First-principles data

Compound	Symmetry	System	Theory	Remark	Result
HfZrNi₄	F4̄3m, no. 216	-	HSEsol	-	volume 13 Å³ per atom
Ta₃Si₄	I4/mmm, no. 139	-	r2SCAN	-	density 10.27 g/cm³; mean distance to the nearest neighbour 2.696 Å; lattice constant a 3.316 Å; lattice constant c 19.27 Å; mean distance from the Ta site to its first shell of neighbours 2.861 Å
CaOBr	C2/m, no. 12	-	LDA	doubtful: it includes the strain energy of another functional's geometry	formation energy -2.3 eV per atom
ZrSc₃Mo₆Cr₂	R3m, no. 160	-	MACE-MPA-0 (machine-learned potential)	-	lowest optical phonon at the zone centre (negative if imaginary) 82.21 cm⁻¹
Cd₆ZnSe₇	R3m, no. 160	-	r2SCAN	-	volume 28 Å³ per atom
NaIn2I3	Immm	-	mBJ	-	hole mass (harmonic mean over directions) 0.496 m_e
ScZr₂N₃	P3̄m1, no. 164	on the lattice of YZr2N3	HSE06	-	density of states within about 0.2 eV of the Fermi level 0.241 states/eV per atom
WAlO4	Cmmm	-1.5% uniaxial strain along [001]	HSE06	-	density of states within about 0.2 eV of the Fermi level 0.054 states/eV per atom; energy relative to the unstrained cell 2.833 meV/atom; uniaxial stress, positive in tension -6.322 GPa
Y₃AuAl₃Ge₂	P6̄2m, no. 189	-	PBEsol	-	elastic constant C33 175.3 GPa; elastic constant C44 74.21 GPa; Poisson's ratio (Hill average) 0.277; longitudinal speed of sound in a polycrystal 4.902 km/s; transverse speed of sound in a polycrystal 2.724 km/s; elastic Debye temperature 334.0 K
GaAl₂As₃	I4̄m2, no. 119	+1.2% biaxial strain in the (110) plane	PET-OMAD-S (machine-learned potential)	-	volume 23 Å³ per atom
SrSnHgO₂Cl₂	Cm, no. 8	-	DD-r2SCANH	-	calculated smallest direct gap 4.414 eV
Co3Ga2Al	P4/mmm	-	BEEF-vdW	-	density of states within about 0.2 eV of the Fermi level 0.670 states/eV per atom